First-principles data

We ran r²SCAN on monoclinic Cu$_2$GeS$_3$ ((010) biaxial strain, ε = +1%) and found that its distance from S to its farthest first-shell neighbor is 2.370 angstrom and its (010) out-of-plane strain is -0.702 %.
When LiYSTe [P3m1] is calculated with HSE06, the calculated density is 4.006 g/cc, the average distance from each atom to its closest neighbor is 2.568 angstrom, the lattice parameter a is 4.211 angstrom, the unit cell dimension c is 6.896 angstrom and the ⟨d$_{NN}$⟩ (Y site, 3-fold coordination) is 2.721 angstrom.
We ran optB88-vdW on SrCaTe2 [R3m] and found that its computed electronic band gap is 2.0 eV.
When triclinic ordered Sr$_{0.5}$Ca$_{0.5}$Sb$_2$ [P$\bar{1}$] ((001) biaxial strain, ε = +1%) is calculated with HISS, the energy relative to the unstrained structure is 1.592 meV atom⁻¹ and the average in-plane stress (σ$_{xx}$ + σ$_{yy}$)/2 (tensile > 0) is 0.803 GPa.
When tetragonal HfNi$_4$ [I4/m] is calculated with HISS, the lowest ω$_{opt}$(Γ) (< 0 if imaginary) is 148.2 cm⁻¹.
When L12 InNi$_3$ (under uniaxial strain of +2.4% in the [001] direction) is calculated with r²SCAN, the magnetic moment per atom is 0.2 μB/atom.
We ran SevenNet-l3i5 (machine-learned potential) on monoclinic NiO$_4$W [P2/c] ((100) biaxial strain, ε$_∥$ = +3%, ε$_⊥$ = 0) (remark: not the ground state) and found that its energy relative to the unstrained structure is 19.60 meV atom⁻¹ and its average in-plane stress (σ$_{xx}$ + σ$_{yy}$)/2 (tensile > 0) is 8.970 GPa.
We ran r²SCAN+SOC on Sr2InSi [C2] and found that its average volume per atom is 32 A^3/atom.